compound	symmetry	method	cell volume per atom [Å3/atom]
TiSc₂O₅	Cmc2₁	r2SCAN	12.5
ZrCuGeAs	P4/nmm	r2SCAN	16.6